Simulation summary

Within DFT (r2SCAN), Al/F co-substituted tetragonal Hf0.5Zr0.5O2 of space group P42/nmc, with Al on 12.5% of cation sites and F on 6.25% of anion sites (relaxed lattice parameters and positions (zero stress), one Hf14Zr14Al4O60F4 SQS, no configurational averaging) (remark: not checked against measurements; the tetragonal cell is distorted, and is tetragonal only on average) is found to have a mean optical dielectric constant of 4.53.
WOCl3(ads) → WOCl2(ads) + Cl(ads) on Si-terminated tetragonal WSi2(112) was studied in harmonic transition-state theory on r²SCAN+rVV10//rev-vdW-DF2 (remark: the same calculation in rev-vdW-DF2 missed its lab check on barriers; the surface itself rearranges), where its log₁₀ of the forward rate constant k_f (s⁻¹) at 200 °C equals 13.0, its log₁₀ of the forward rate constant k_f (s⁻¹) at 300 °C equals 13.1 and its log₁₀ of the forward rate constant k_f (s⁻¹) at 400 °C equals 13.1.
the reaction Al(Me-amd)(CH3)2* → Al(CH3)2* + Me-amd* on Ru(0001) (Me-amd: N,N'-dimethylacetamidinate) was studied in RPBE//rev-vdW-DF2 (remark: a bond is so stretched that an adsorbate may be little more than its pieces), where its reaction barrier measured from the adsorbed reactant equals 0.13 eV.
aluminum and silicon co-doped monoclinic HfO2 (P21/c) on 6.25% and 3.12% of cation sites respectively, with 1.56% of O sites vacant for charge compensation (relaxed lattice parameters and positions (zero stress), one Hf29Al2SiO63 SQS, no configurational averaging) was studied in DFT (r2SCAN), where its mean static k value at fixed strain equals 17.2, its smallest eigenvalue of the static ε_r tensor at zero strain change equals 14.6, its intermediate principal value of the clamped static dielectric tensor equals 17.5 and its highest principal static relative permittivity at constant strain equals 19.5.
An N atom (bonded to 2 H and N) of intact adsorbed N2H4 on bare NiAl (110) substrate (at a coverage of 1.08/nm²) was studied in r²SCAN+rVV10, where its length of the N–H bond equals 1.02 Å, its N–N bond length equals 1.47 Å and its vertical position with respect to the top non-H surface atom prior to adsorption equals 3.0 Å.
the gas-phase bond fission of SiF2ClBr yielding SiFClBr + F was studied in PBE0-D3(BJ)//ωB97X-D3(BJ) (remark: not checked against measurements), where its bond dissociation energy (BDE) at 0 K equals 6.41 eV.
A Ga atom (bonded to 6 O at 1.90 to 2.20 Å) in non-crystalline Ga2O3 (quenched sample no. 4, free of defects) was studied in LAK on r²SCAN geometries (remark: such values missed their lab check; a learned potential made the glass), where its quadrupole interaction constant C_Q of the ⁷¹Ga nucleus equals -18.6 MHz.
Within r²SCAN-D4//ωB97X-D3(BJ), the appearance of Cl⁺ from gaseous TiF2Cl2 under electron impact (co-products: TiF2Cl + 2 e⁻) (remark: not checked against measurements) is found to have a thermodynamic energy threshold E_thr at 0 K of 17.31 eV.
Within ωB97X-D3(BJ), gaseous ZrF4(PMe3)⁻ (doublet, anion of: tetrafluoro(trimethylphosphine)zirconium) (remark: the ion is at best metastable) is found to have a highest Hirshfeld atomic spin density on any F atom of 0.05 and a trimethylphosphine ligand spin population (Hirshfeld analysis) of 0.13.
the antipolar Pbca polymorph of HfO2 co-substituted with yttrium (3.12% of metal sites) and scandium (3.12% of metal sites) and compensated by oxygen vacancies (1.56% of oxygen sites) (relaxed lattice parameters and positions (zero stress), one Hf30YScO63 SQS, no configurational averaging) was studied in HSE06 on r²SCAN+rVV10 geometries (remark: not checked against measurements), where its calculated energy band gap (counting any defect levels) equals 5.15 eV.
An O atom (bonded to 1 Ga and 3 Zn; 3.00 Å from the defect) at interstitial H (charge -1; as H on metal; nearest metals Ga at 1.6 Å, Zn at 1.9 Å, Zn at 2.6 Å, Ga at 2.7 Å and Ga at 3.1 Å) in amorphous In-Ga-Zn oxide (In:Ga:Zn = 1:3:6) was studied in LAK on r²SCAN geometries (remark: such values missed their lab check; a learned potential made the glass; usually not the lowest form at this charge), where its ¹⁷O quadrupole coupling C_Q (eQV_zz/h) equals 2.36 MHz.
As on O's site in tetragonal PbTiO3 [P4mm] (on the 1b site with 1 Ti neighbours at a mean 1.76 Å, with the pure elements as reservoirs) was studied in rev-vdW-DF2 with HSE06 band edges (remark: not checked against measurements), where its ΔH_f (E_F = E_VBM + E_g/2) equals 6.19 eV and its most stable charge state with the Fermi level at midgap equals -1 e.
4H-SiC (P63mc) doped with phosphorus to 1.3×10²¹ cm⁻³ (2.78% of the carbon sites) (r2SCAN cell dimensions of the dopant-free crystal, periodic neutral dopants, h site 4-fold coordinated by Si, local point group 3m, spin-orbit effects excluded) was studied in DFT (r2SCAN) (remark: the same calculation in HSE06 missed its lab check; another form is close in energy, and other methods may prefer it), where its calculated doping-induced band gap change between the host-like band edges equals -0.135 eV.
an isolated AlN(10-10) slab of 6 cation planes built from the P6_3mc wurtzite phase (double-sided adsorption, 2 HF per side per (2×1) cell of 31 Å²) was studied in r²SCAN on r²SCAN+rVV10 geometries (remark: not checked against measurements; sensitive to the arrangement of H), where its magnitude of the vacuum-level offset between the two faces equals 0.01 eV.
PCl3 adsorbed on H-terminated Si0.5Ge0.5(100)-(2×1) (one H per dimer atom) (1.22 nm² supercell) was studied in HSE06-D3(BJ)//r²SCAN+rVV10 (remark: not checked against measurements; one random arrangement of the alloy), where its energy change on adsorption of the intact molecule (negative if bound) equals -0.49 eV.
Within ωB97X-D3(BJ), gaseous Al(C2H5)2I is found to have a permanent dipole moment of 2.23 D.